Computed values

Crystal	Symmetry	Case	Method	Remark	Result
β-Ga2O3	C2/m	C on O's site next to Fe on Ga's site, charge +1, spin 2, on the Ga site with 6 O at a mean 2.00 Å and the O site with 3 Ga at a mean 1.87 Å, about Cs symmetry, nucleus: O with 3 Ga at 1.87 to 2.09 Å and 1 Fe at 2.01 Å, 2.01 Å from the atom with the most spin	HSE06 hybrid DFT	may be spin-contaminated	¹⁷O A-tensor eigenvalue of smallest magnitude -8.11 MHz; ¹⁷O principal hyperfine coupling constant (middle by magnitude) -8.74 MHz; ¹⁷O principal hyperfine coupling constant (largest in magnitude) -19.2 MHz; core-polarisation term of the isotropic ¹⁷O HFCC 3.03 MHz
Ga DB backed by three N atoms near the Al0.25Ga0.75N(0001)/Al2O3 interface	-	0.9 Å into the Al0.25Ga0.75N from interface 1, the Ga face, (0001), of Al0.25Ga0.75N against Al2O3, total charge 0, reaction: among the atoms of Ga-F + H2O, a step that breaks Ga-F, O-Al, Al-F and O-H and forms O-H, Al-O and Al-F	r2SCAN + harmonic transition-state theory	one path at one site in one model; a more direct path may be much lower; the reactants have a lower arrangement; only H's modes are counted; no tunnelling; not checked against measurements	deuterium kinetic isotope effect (k_H/k_D) on the forward rate constant at 125 °C 1.6; deuterium kinetic isotope effect (k_H/k_D) on the forward rate constant at 400 °C 1.4
SiO2/Si(001)	-	Si atom (bonded to 1 F at 1.58 Å and 3 O at 1.60 to 1.63 Å; bonded to the added F; 1.9 Å into the amorphous SiO2 from the interface) at a regular Si-Si bond with added 2 F (charge 0; 1.1 Å into the amorphous SiO2 from the interface) in a stack	HSE06 ΔSCF	atoms' shifts narrowly missed their lab check; one small model of the interface; atoms move off their sites; the frozen core made Si's shifts 12% too large in test molecules	change in the same atom's Si 2p binding energy on introducing the defect 1.36 eV
alpha-Al2O3	R-3c	La on Al's site next to a vacancy of O, charge +2	r2SCAN meta-GGA	such values missed their lab check	O 1s BE(defective) − BE(pristine), initial state only, single atom, higher-valued of 2 kinds of site at 3.7 Å from the defect centre 1.13 eV; O 1s E_B(defective) − E_B(pristine) in the initial-state picture for an atom 3.8 Å from the defect centre 1.39 eV; O 1s E_B(defective) − E_B(pristine) in the initial-state picture for an atom 3.9 Å from the defect centre 1.20 eV; O 1s E_B(defective) − E_B(pristine) in the initial-state picture for an atom 5.1 Å from the defect centre 1.05 eV
monoclinic ZrO2	P21/c	C on O's site, threefold O site, charge -2, no free-carrier scattering, 1e20 defects/cm³	HSE06 (partly with r2SCAN force constants) + T-matrix and Boltzmann transport	the same calculation in r2SCAN missed its lab check on dopants that give free carriers; the host's anharmonic force constants fit less well than usual	average phonon-defect scattering rate at 1.5 THz due to the mass difference only 0.0010 ns⁻¹; average phonon-defect scattering rate at 2 THz due to the mass difference only 0.0034 ns⁻¹; average phonon-defect scattering rate at 3 THz due to the mass difference only 0.023 ns⁻¹; average phonon-defect scattering rate at 4 THz due to the mass difference only 0.40 ns⁻¹; average phonon-defect scattering rate at 6 THz due to the mass difference only 1.7 ns⁻¹; average phonon-defect scattering rate at 8 THz due to the mass difference only 11 ns⁻¹
4H-silicon carbide	-	chlorine substitutional on carbon next to an interstitial hydrogen atom, at the h site of C, total magnetic moment 1 μ_B for q = +1 and 0 μ_B for q = 0, metastable configuration for q = +1	DD-r2SCAN	-	generalised configuration coordinate offset ΔQ between the +1 and 0 charge states 0.96 amu^½ Å; maximum ionic displacement between the +1 and 0 charge states 0.12 Å
amorphous indium-gallium oxide (1:1 In:Ga)	-	O atom (bonded to 2 In and 1 Ga; 2.59 Å from the defect) at an O vacancy holding one H (charge -1; as H on metal; the missing O was bonded to 2 In and 1 Ga; nearest metals Ga at 1.5 Å, In at 1.8 Å, In at 2.3 Å, Ga at 3.0 Å and Ga at 3.3 Å)	r2SCAN meta-GGA	such values missed their lab check; a learned potential made the glass; it may ionize in a larger cell; metals trap two of the electrons, and in HSE06 such forms are almost never as stable as charge +1	¹⁷O C_Q 5.56 MHz; EFG asymmetry parameter η 0.20
OH-terminated α-cristobalite SiO2(101) bearing 4.9 single Si–OH groups per square nanometer	-	C atom (in C12H15Hf; bonded to 3 H and C; one of 2 alike) of the adsorbed product of the step O-Hf(MeCp)2(OMe)* → O-HfH(MeCp)2* + H2C=O (earlier: Hf(MeCp)2Me(OMe) binds at O-H and loses Me as CH4), surface coverage 0.61 nm⁻²	HSE06 ΔSCF on r2SCAN+rVV10 geometries	not checked against measurements; the product may have lower forms	core-level C 1s binding-energy shift (relative to C bonded to 3 H and C in gaseous Hf(MeCp)2Me(OMe)) 0.15 eV
In–N bond cleavage in In(OH)2(H2O)-NHIn(OH)2(H2O) (a cluster model of InN) by F⁻ in aqueous solution	-	3 additional explicit water molecules, 1 M etchant, pathway in which the metal first binds the incoming group	ωB97M-V/C-PCM//B3LYP-D4	this method missed its lab check; includes the metal's uptake of water; the metal may hold too few waters; forms with a further bridge, which can be much lower, were left out	ΔG of the reactant complex vs. separated reactants (25 °C) -49.8 kJ/mol; ΔG of TS1 for In-F bond formation at 25 °C with respect to the separate reactants -17.9 kJ/mol; ΔG‡(TS2) with respect to the separated reactants for In–N bond scission at 25 °C -5.2 kJ/mol; ΔG of the product complex vs. separated reactants (25 °C) -75.2 kJ/mol
amorphous HfO2 between Ti3AlC(001) electrodes	-	O atom (bonded to 1 Al at 1.79 Å and 2 Hf at 2.03 to 2.11 Å; bonded to the added Al; 4.4 Å into the amorphous HfO2 from the electrode's outer plane) at Al on Hf's site (2.9 Å into the amorphous HfO2 from the electrode's outer plane) in a stack	r2SCAN meta-GGA	one small model of the interface; includes a wider rearrangement of the stack; the stack's own moments are left out	O Bader charge (ground state) -1.49 e
Si-site B near the boundary between SiO2 and polar-face 4H-SiC	-	1.5 Å into the 4H-SiC from interface 2, the C face, (000-1), of 4H-SiC against SiO2, at a site bonded to 4 C, Fermi level at the VBM of 4H-SiC, against α-rhombohedral B and Si	r2SCAN meta-GGA	one site in one model; not checked against measurements	formation energy of the defect with charge q = +1 1.88 eV; formation energy of the defect with charge q = 0 2.22 eV; formation energy of the defect with charge q = -1 2.86 eV
ZnO(0001) (wurtzite, hydroxylated, 5.6 bridging OH/nm²)	-	surface O atom (bonded to H and Zn, and to Si of the adsorbate; donating an H bond to O; 0.7 Å above the adsorbate-free surface's top heavy atom) beside intact adsorbed SiH2Cl2, surface coverage 0.92 nm⁻²	r2SCAN on r2SCAN+rVV10 geometries	the slab has an unscreened polarization field; at best metastable, as a reacted form is lower; a bond of the surface opens	O Bader charge (ground state) -1.48 e; Bader charge on O in the core-hole state, including the charge of the hole -0.90 e